Mn2SiSe4 in I-42m / DFT-PBEsol (remark: without LO-TO splitting) / highest zone-center phonon 401 cm-1
NaPbTiBiO6 in F-43m / DFT-PBEsol (remark: without LO-TO splitting) / highest zone-center phonon 791 cm-1
CdHfSiO5 in C2/c / MACE-MPA-0 (machine-learned potential) (remark: without LO-TO splitting) / highest zone-center phonon 938 cm-1
CuTlTe2 in P-4m2 / DFT-PBEsol (remark: without LO-TO splitting) / highest zone-center phonon 173 cm-1
AgAlSiSe4 in I-4 / SevenNet-0 (machine-learned potential) (remark: without LO-TO splitting) / highest zone-center phonon 371 cm-1
Y6Ga3O2 in I4/mmm / DFT-HSE06 (remark: without LO-TO splitting) / highest zone-center phonon 352 cm-1
CBr4N2S3 in Pna21, pressurized to 1 GPa / rVV10 (remark: without LO-TO splitting) / highest zone-center phonon 1294 cm-1
CrFe2Si3 in Cmmm / DFT-PBEsol (remark: without LO-TO splitting) / highest zone-center phonon 465 cm-1